Within r2SCAN meta-GGA, a complex of substitutional magnesium on the silicon site and the fluorine interstitial in 4H-carborundum in #186 (4H polytype, charge -1, C1 but nearly Cs symmetry, atom: the defect's F, with 1 C and 1 Mg as neighbours) (remark: the structure changed as it relaxed; further local modes may be missing) is found to have a bond angle C-F-Mg of 152 degrees.